We ran r2SCAN+rVV10 on non-crystalline Sb–Te–Se (18 at.% Sb, 52 at.% Te and 30 at.% Se) (remark: a learned potential made the glass; this method failed its lab check; its conductivities tend to be low) and found that its Allen–Feldman thermal conductivity κ_AF at T = 100 K is 0.144 W m-1 K-1, its Allen–Feldman thermal conductivity κ_AF at T = 150 K is 0.150 W m-1 K-1, its Allen–Feldman thermal conductivity κ_AF at T = 200 K is 0.152 W m-1 K-1, its Allen–Feldman thermal conductivity κ_AF at T = 250 K is 0.153 W m-1 K-1, its Allen–Feldman thermal conductivity κ_AF at T = 400 K is 0.154 W m-1 K-1 and its Allen–Feldman thermal conductivity κ_AF at T = 500 K is 0.154 W m-1 K-1. When non-crystalline Ge–Te–S (8 at.% Ge, 27 at.% Te and 65 at.% S) is calculated with r2SCAN+rVV10 (remark: a learned potential made the glass; this method failed its lab check; its conductivities tend to be low), the Allen–Feldman thermal conductivity κ_AF at T = 600 K is 0.141 W m-1 K-1. We ran r2SCAN+rVV10 on non-crystalline SnWGaOx (Sn:W:Ga = 79:13:8) (remark: a learned potential made the glass; this method failed its lab check; its conductivities tend to be low) and found that its Allen–Feldman thermal conductivity κ_AF at T = 600 K is 0.825 W m-1 K-1. When non-crystalline Si-Zr-Al-O-N (cation ratio Si:Zr:Al = 66:22:12, N/(N+O) = 0.66) is calculated with r2SCAN+rVV10 (remark: a learned potential made the glass; this method failed its lab check; its conductivities tend to be low), the Allen–Feldman thermal conductivity κ_AF at T = 600 K is 1.26 W m-1 K-1. When non-crystalline Sb–Se (38 at.% Sb and 62 at.% Se) is calculated with r2SCAN+rVV10 (remark: a learned potential made the glass; this method failed its lab check; its conductivities tend to be low), the Allen–Feldman thermal conductivity κ_AF at T = 100 K is 0.162 W m-1 K-1, the Allen–Feldman thermal conductivity κ_AF at T = 150 K is 0.173 W m-1 K-1, the Allen–Feldman thermal conductivity κ_AF at T = 200 K is 0.178 W m-1 K-1, the Allen–Feldman thermal conductivity κ_AF at T = 250 K is 0.180 W m-1 K-1, the Allen–Feldman thermal conductivity κ_AF at T = 400 K is 0.183 W m-1 K-1 and the Allen–Feldman thermal conductivity κ_AF at T = 500 K is 0.183 W m-1 K-1. When amorphous Ge31Sb23Se25Te21 is calculated with r2SCAN+rVV10 (remark: a learned potential made the glass; this method failed its lab check; its conductivities tend to be low), the Allen–Feldman thermal conductivity κ_AF at T = 100 K is 0.155 W m-1 K-1, the Allen–Feldman thermal conductivity κ_AF at T = 150 K is 0.163 W m-1 K-1, the Allen–Feldman thermal conductivity κ_AF at T = 200 K is 0.166 W m-1 K-1, the Allen–Feldman thermal conductivity κ_AF at T = 250 K is 0.167 W m-1 K-1, the Allen–Feldman thermal conductivity κ_AF at T = 400 K is 0.169 W m-1 K-1 and the Allen–Feldman thermal conductivity κ_AF at T = 500 K is 0.169 W m-1 K-1. When non-crystalline Ga0.38Bi0.36Te0.26Ox is calculated with r2SCAN+rVV10 (remark: a learned potential made the glass; this method failed its lab check; its conductivities tend to be low), the Allen–Feldman thermal conductivity κ_AF at T = 600 K is 0.592 W m-1 K-1. When non-crystalline Ti0.3Nb0.27Zr0.24Si0.19Ox is calculated with r2SCAN+rVV10 (remark: a learned potential made the glass; this method failed its lab check; its conductivities tend to be low), the Allen–Feldman thermal conductivity κ_AF at T = 600 K is 1.08 W m-1 K-1. When non-crystalline Si0.873N0.127:H (37 at.% H, 2.264 g/cm3) is calculated with r2SCAN+rVV10 (remark: a learned potential made the glass; this method failed its lab check; its conductivities tend to be low), the Allen–Feldman thermal conductivity κ_AF at T = 100 K is 0.349 W m-1 K-1, the Allen–Feldman thermal conductivity κ_AF at T = 150 K is 0.454 W m-1 K-1, the Allen–Feldman thermal conductivity κ_AF at T = 200 K is 0.522 W m-1 K-1, the Allen–Feldman thermal conductivity κ_AF at T = 250 K is 0.567 W m-1 K-1, the Allen–Feldman thermal conductivity κ_AF at T = 400 K is 0.638 W m-1 K-1 and the Allen–Feldman thermal conductivity κ_AF at T = 500 K is 0.659 W m-1 K-1. We ran r2SCAN+rVV10 on non-crystalline Ta0.73La0.27Ox (remark: a learned potential made the glass; this method failed its lab check; its conductivities tend to be low) and found that its Allen–Feldman thermal conductivity κ_AF at T = 100 K is 0.343 W m-1 K-1, its Allen–Feldman thermal conductivity κ_AF at T = 150 K is 0.452 W m-1 K-1, its Allen–Feldman thermal conductivity κ_AF at T = 200 K is 0.532 W m-1 K-1, its Allen–Feldman thermal conductivity κ_AF at T = 250 K is 0.591 W m-1 K-1, its Allen–Feldman thermal conductivity κ_AF at T = 400 K is 0.691 W m-1 K-1 and its Allen–Feldman thermal conductivity κ_AF at T = 500 K is 0.724 W m-1 K-1. We ran r2SCAN+rVV10 on non-crystalline Al0.42Te0.58Ox (remark: a learned potential made the glass; this method failed its lab check; its conductivities tend to be low) and found that its Allen–Feldman thermal conductivity κ_AF at T = 600 K is 0.672 W m-1 K-1. We ran r2SCAN+rVV10 on non-crystalline Ta0.54Si0.18Hf0.17Al0.11Ox (remark: a learned potential made the glass; this method failed its lab check; its conductivities tend to be low) and found that its Allen–Feldman thermal conductivity κ_AF at T = 600 K is 0.769 W m-1 K-1.